HSE gives Mg on Si's site next to Mg on Si's site in 4H-SiC in P63mc (4H polytype, charge 0, spin 2, on the hexagonal site of Si and the quasi-cubic site of Si, about C1 symmetry, nucleus: Si with 4 C at 1.84 to 1.88 Å, 3.89 Å from the atom with the most spin) (remark: a state with opposed spins is lower; the ground state is unsure) a net spin on the atom (in its Voronoi cell) of 0.007 electrons, a net s spin on the atom (in its PAW sphere) of -0.006 electrons, a net p spin on the atom (in its PAW sphere) of -0.009 electrons and a net d spin on the atom (in its PAW sphere) of 0.018 electrons.

HSE predicts that F on O's site next to F on O's site in HfO2 in Pca21 (charge +1, spin 1/2, on the O site with 3 Hf at a mean 2.10 Å and the O site with 3 Hf at a mean 2.10 Å, about C1 symmetry, nucleus: F with 3 Hf at 2.17 to 2.34 Å, part of the defect, 2.17 Å from the atom with the most spin) (remark: this charge is never the stable one; the electron may be partly the host's own) has a net spin on the atom (in its Voronoi cell) of 0.008 electrons.